Calculated properties

monoclinic NiFe2Rh6Ti3 (space group #12) by DFT-r2SCAN (remark: doubtful) -> heat of formation -0.59 eV/atom
tetragonal Pt8V (space group #139) by PBEsol+DMFT -> largest paramagnetic-state d-shell local moment at long times 0.318 μ_B, largest unscreened (instantaneous) d-shell local moment 1.875 μ_B, m*/m_band 1.051
monoclinic BaGeAs2O8 (space group #12), biaxial ε∥ = +0.8%, (001) plane by DFT-r2SCAN -> a-axis length 8.171 angstrom, cell length b 5.381 angstrom, unit cell dimension c 7.776 angstrom, density ρ 4.755 g/cm^3, average nearest-neighbour interatomic distance 1.796 angstrom, minimum first-shell distance around As 1.669 angstrom
monoclinic NiIrMo (space group #11) by DFT-r2SCAN -> calculated energy gap 0.00 eV
ScIrTiSi2 (space group C2/m) by DFT-r2SCAN -> DOS within ~0.2 eV of EF 0.423 states/eV per atom
orthorhombic ordered In0.5Ga0.5N (space group #65) by DFT-r2SCAN -> heat of formation 1.13 eV/atom
rhombohedral MnTlF6 (space group #148) by PBEsol+SOC -> magnetic moment 0.40 Bohr magnetons per atom
tetragonal Hf2N2O (space group #139) by GW (G0W0@HSE06) -> calculated energy gap 3.37 eV
trigonal Zr2O (space group #164) by DFT (LDA) -> cell volume per atom 15.4 Å³ per atom
V3Se4 (space group P-1), +1.5% uniaxial strain along [001] by DFT-PBEsol -> magnetic moment 0.00 Bohr magnetons per atom
Zn3NbAu4 (space group P4/mmm) by DFT-PBEsol -> density ρ 14.20 g/cm^3, average nearest-neighbour interatomic distance 2.738 angstrom, a-axis length 2.966 angstrom, unit cell dimension c 14.32 angstrom, ⟨dNN⟩ (Zn site, 12-fold coordination) 2.802 angstrom
rhombohedral ordered In0.2Al0.8P0.2As0.8 (space group #160) by SCAN -> cell volume per atom 23.3 Å³ per atom
tetragonal PbO2 (space group #141), biaxial ε∥ = +2%, (100) plane by DFT-PBEsol -> DOS within ~0.2 eV of EF 0.677 states/eV per atom, total energy per atom referenced to zero strain 7.264 meV per atom, direction-averaged in-plane stress σip (positive for tension) 3.395 GPa
monoclinic ordered Co3Al2.5Ga1.5 (space group #6), Pm ordering, 42% unlike pairs by DFT-PBEsol -> DOS within ~0.4 eV of EF 0.705 states/eV per atom, E − E(Pm order, 75% unlike pairs) 3.742 meV per atom
triclinic C16H10ZnN4O2 (space group #2) by HSE06+D3(BJ) (remark: doubtful: the cell isn't fully relaxed) -> cell volume per atom 9.9 Å³ per atom
cubic Al2La6NO (space group #225) by DFT-PBEsol -> cell volume per atom 24.9 Å³ per atom
Co2Pt3Ni2 (space group I4mm), -1.2% uniaxial strain along [110] by DFT-PBEsol -> DOS within ~0.2 eV of EF 1.129 states/eV per atom, spin polarisation near the Fermi level -58.71 %, largest local magnetic moment (spin contribution) 1.919 μ_B, total energy per atom referenced to zero strain 1.225 meV per atom, tension-positive uniaxial stress -2.636 GPa
hexagonal LaCmBr3Cl3 (space group #174), uniaxial strain ∥ [11-20]: -1.5% by DFT-r2SCAN -> magnetic moment 0.88 Bohr magnetons per atom
Ba2BiTaO6 (space group C2/m) by DFT-PBEsol -> cell volume per atom 15.5 Å³ per atom
IrCu11 (space group C2/m) by DFT-PBEsol -> lowest ω_opt(Γ) (< 0 if imaginary) 98.79 1/cm
rhombohedral NiBa3O4 (space group #167) by MACE-MPA-0 (machine-learned potential) -> cell volume per atom 19.3 Å³ per atom
trigonal VZr2Hf3N6 (space group #156) by PET-OMAD-S (machine-learned potential) -> lowest ω_opt(Γ) (< 0 if imaginary) 58.52 1/cm
tetragonal GaLaSrO4 (space group #107) by evGW0@r2SCAN -> calculated energy gap 5.47 eV
cubic Bi (space group #229) by SCAN -> DOS within ~0.2 eV of EF 0.623 states/eV per atom, average vF 14.08 10⁵ m/s